Task: estimate the HSE06 ΔSCF on r²SCAN+rVV10 geometries result for a surface Zr atom (bonded to 6 O, and to O of the adsorbate; 1.3 Å below the adsorbate-free surface's top heavy atom) beside the adsorbed product of the step O-Hf(NEtMe)3* + H2O → O-Hf(NEtMe)2(OH)* + HNEtMe (earlier: Hf(NEtMe)4 binds at O-H and loses NEtMe as HNEtMe) on hydroxylated (-111) surface of monoclinic ZrO₂ with 4.5 bridging OH groups per nm² (coverage 0.75 × 10¹⁴ cm⁻²) (remark: its lab check passed, but had no case like this; the product may have lower forms; less sure, as electrons probably drifted into a level that the hole pulls down; less sure for a transition metal in a compound).
Answer: core-level Zr 3d5/2 binding-energy shift (relative to the substrate's own line) 0.34 eV